With PBE+U, we obtain for VTlO2 in P2_12_12_1 a formation energy of -1.78 eV/atom. Calculations on AlIn5N5P in P3m1 with DFT (LDA) yield a formation energy of -0.27 eV/atom. With SevenNet-0 (machine-learned potential), we obtain for ordered Sn0.5Ge0.5N in P2_1/c a formation energy of 0.07 eV/atom. With PET-OMat-S (machine-learned potential), we obtain for VTiSi2 in Cmmm a formation energy of -0.40 eV/atom. With DFT-PBE, we obtain for NbTaC in P-3m1 a formation energy of -0.60 eV/atom. Calculations on ordered Hf0.5Zr0.5Ge0.5Si0.5O4 in I-4 with DFT-PBE yield a formation energy of -2.83 eV/atom. With SevenNet-0 (machine-learned potential), we obtain for ordered In0.75Ga0.25P in P-43m a formation energy of -0.25 eV/atom. With DFT-PBEsol, we obtain for NiCo in R-3m a formation energy of 0.01 eV/atom. With PET-OMAD-S+D3(BJ) (machine-learned potential), we obtain for ordered YSc0.5Ga0.5N2 in Cm a formation energy of -1.53 eV/atom. With DFT-PBE, we obtain for PtFe2Mn in P3m1 a formation energy of 0.18 eV/atom. Calculations on ordered CdSe0.8Te0.2 in I-4m2 with DFT-PBE yield a formation energy of -0.58 eV/atom. Calculations on RuZrCa2O6 in P4/mmm with SevenNet-0 (machine-learned potential) yield a formation energy of -2.37 eV/atom. With PBE+U, we obtain for VSrBa2O5 in I4/mcm a formation energy of -2.89 eV/atom. With PET-MAD-S 1.6 (machine-learned potential), we obtain for InTi2C in P6_3/mmc a formation energy of -0.83 eV/atom. With DFT (LDA), we obtain for ReMoSe4 in P-6m2 (remark: doubtful: it includes the strain energy of another functional's geometry) a formation energy of -0.41 eV/atom. With DFT-PBE, we obtain for ordered LiIn0.5Al0.5 in Fm-3m a formation energy of -0.18 eV/atom.